Calculated properties

Compound & System & Functional & Remark & QCC C_Q for In-115 [MHz] & Asymmetry parameter of the nuclear quadrupole interaction \\
\hline
a-InGaZnO$_{4}$ at a low density of 5.24 g/cm³ & In atom (bonded to 5 O; 2.62 Å from the defect) at an O vacancy holding two H (charge +2; as one H on metal and a hydroxyl; the missing O was bonded to 2 In and 2 Zn; nearest metals Zn at 1.9 Å, Zn at 2.0 Å, In at 2.3 Å, In at 2.7 Å and Ga at 3.5 Å) & r2SCAN & such values missed their lab check, which had only other elements; a learned potential made the glass; the sign means little, as η is near 1 & -390 & 0.99 \\